Computed values

NiCo5Te8 (space group F-43m) by r2SCAN → net magnetic moment μ 0.09 Bohr magnetons per atom
NaNiO$_{4}$Pd (space group Imma, no. 74) by r2SCAN+U → Ni magnetic moment 1.07 μ_B
RbZn(SO4)Cl (space group P21/c) by r2SCAN → Bader partial charge averaged over Rb sites 0.91 e, Bader partial charge averaged over Zn sites 1.35 e, Bader partial charge averaged over S sites 4.08 e, Bader partial charge averaged over Cl sites -0.68 e, Bader partial charge averaged over O sites -1.41 e
Ga$_{2}$RhZn (space group Cmcm, no. 63) by r2SCAN → C44 31.3 GPa, C55 50.5 GPa, C66 59.5 GPa
GeRu$_{3}$Y$_{2}$ (space group R$\bar{3}$m, no. 166) by r2SCAN → yttrium 4d occupation number per atom 2.1, occupied Y 4d band center relative to the Fermi level -2.44 eV, ruthenium 4d occupation number per atom 7.3, occupied Ru 4d band center relative to the Fermi level -2.45 eV, germanium 4s occupation number per atom 1.3, occupied Ge 4s band center relative to the Fermi level -9.69 eV
Ir$_{2}$MoZn (space group P4/mmm, no. 123) by r2SCAN → molybdenum 4d occupation number per atom 5.1, occupied Mo 4d band center relative to the Fermi level -3.12 eV, iridium 5d occupation number per atom 8.1, occupied Ir 5d band center relative to the Fermi level -3.06 eV, zinc 3d occupation number per atom 10, occupied Zn 3d band center relative to the Fermi level -7.19 eV
ClLaMoO$_{4}$ (space group P2$_{1}$/c, no. 14) by HSE06 → computed direct band gap 4.14 eV, computed SOC-corrected band gap 4.13 eV
Al$_{4}$PtSc$_{5}$ (space group P4/mmm, no. 123) by r2SCAN → scandium 3d occupation number per atom 1.9, occupied Sc 3d band center relative to the Fermi level -2.14 eV, platinum 5d occupation number per atom 9.0, occupied Pt 5d band center relative to the Fermi level -3.91 eV, aluminum 3p occupation number per atom 2.4, occupied Al 3p band center relative to the Fermi level -2.75 eV
Bi$_{2}$CaO$_{10}$P$_{2}$ (space group Fdd2, no. 43) by r2SCAN shifted to the HSE06 gap + spin-orbit coupling → n$_{∞}$ 1.96, ε$_{∞}$ 3.85, n(589 nm) 2.06, double refraction at long wavelengths 0.073, Δn at 589 nm 0.144, direct optical absorption onset E$_{onset}$ at 1 μm⁻¹ 2.70 eV
AgAsBa$_{2}$ (space group R$\bar{3}$m, no. 166) by r2SCAN+rVV10 → compression modulus 24 GPa
Ca$_{2}$Mg$_{3}$Pt$_{2}$ (space group C2/m, no. 12) by r2SCAN → maximum ρλ over the transport axes 19.2 ×10⁻¹⁶ Ω m²
Mn$_{4}$VW (space group F$\bar{4}$3m, no. 216) by r2SCAN → lightness (L*) 82, colour parameter a* -1, color parameter b* 1, CIE 1976 a,b chroma 1
VCr4Al (space group P4/mmm) by r2SCAN → maximum ρλ over the transport axes 35.5 ×10⁻¹⁶ Ω m², current spin polarization -1 %
CoNiO$_{9}$P$_{2}$Zn (space group Pnma, no. 62) by HSE06 → largest unsigned sphere-projected magnetic moment among cobalt sites 2.19 μ_B, largest unsigned sphere-projected magnetic moment among nickel sites 1.67 μ_B, largest unsigned sphere-projected magnetic moment among oxygen sites 0.25 μ_B
As$_{2}$S$_{3}$Sc$_{6}$Si (space group C2/m, no. 12) by r2SCAN → volume per atom 19.2 Å³ per atom
GeSn$_{3}$Te$_{4}$ (space group R3m, no. 160) by r2SCAN+rVV10 → electron effective mass m* 0.38 m₀